Computed values

YRu<sub>2</sub>Ga<sub>2</sub>B (P4/mmm, No. 123) by r2SCAN -> colour CIELAB (L*) 71, colour CIELAB (a*) 2, colour CIELAB (b*) 5, colour CIELAB (C*) 5
MgIr5Zn6 (Immm) by r2SCAN -> colour CIELAB (L*) 81, colour CIELAB (a*) 1, colour CIELAB (b*) 7, colour CIELAB (C*) 7
BaNiGa<sub>3</sub> (I4mm, No. 107) by r2SCAN -> colour CIELAB (L*) 78, colour CIELAB (a*) 3, colour CIELAB (b*) 4, colour CIELAB (C*) 5
ThSe (Fm-3m) by r2SCAN+rVV10 -> colour CIELAB (L*) 83, colour CIELAB (a*) 0.00, colour CIELAB (b*) 40, colour CIELAB (C*) 40
Ca2Zn3Ga (Fmmm) by r2SCAN -> colour CIELAB (L*) 86, colour CIELAB (a*) 3, colour CIELAB (b*) 8, colour CIELAB (C*) 9
TiVIr2 (P4/mmm) by r2SCAN -> colour CIELAB (L*) 81, colour CIELAB (a*) -1, colour CIELAB (b*) -1, colour CIELAB (C*) 2
Mg<sub>3</sub>Pd<sub>2</sub>PtGa<sub>3</sub> (P-62m, No. 189) by r2SCAN -> colour CIELAB (L*) 91, colour CIELAB (a*) -2, colour CIELAB (b*) 5, colour CIELAB (C*) 6
CaGaGe (P63/mmc) by r2SCAN -> colour CIELAB (L*) 77, colour CIELAB (a*) 1, colour CIELAB (b*) 1, colour CIELAB (C*) 2
ScZr2Zn (P4mm) by r2SCAN -> colour CIELAB (L*) 77, colour CIELAB (a*) 4, colour CIELAB (b*) 1, colour CIELAB (C*) 4
Nb<sub>2</sub>NiS<sub>6</sub> (C2/m, No. 12) by r2SCAN+rVV10 -> colour CIELAB (L*) 66, colour CIELAB (a*) 0.00, colour CIELAB (b*) 1, colour CIELAB (C*) 1
La<sub>2</sub>NiRhSn<sub>4</sub> (Amm2, No. 38) by r2SCAN -> colour CIELAB (L*) 73, colour CIELAB (a*) 2, colour CIELAB (b*) 2, colour CIELAB (C*) 3
TiNiRhGe (I-4m2, No. 119) by r2SCAN -> colour CIELAB (L*) 79, colour CIELAB (a*) -1, colour CIELAB (b*) 3, colour CIELAB (C*) 3
YAu<sub>4</sub>Zn (C2/m, No. 12) by r2SCAN -> colour CIELAB (L*) 84, colour CIELAB (a*) 0.00, colour CIELAB (b*) 13, colour CIELAB (C*) 13
La<sub>3</sub>Al<sub>4</sub>Ge<sub>2</sub> (C2/m, No. 12) by r2SCAN -> colour CIELAB (L*) 74, colour CIELAB (a*) 3, colour CIELAB (b*) 3, colour CIELAB (C*) 4
Ca<sub>2</sub>Rh<sub>4</sub>InSn<sub>3</sub> (P-4m2, No. 115) by r2SCAN -> colour CIELAB (L*) 80, colour CIELAB (a*) 1, colour CIELAB (b*) 7, colour CIELAB (C*) 7
Ti<sub>2</sub>MnSi<sub>2</sub> (Immm, No. 71) by r2SCAN -> colour CIELAB (L*) 75, colour CIELAB (a*) 0.00, colour CIELAB (b*) 0.00, colour CIELAB (C*) 0.00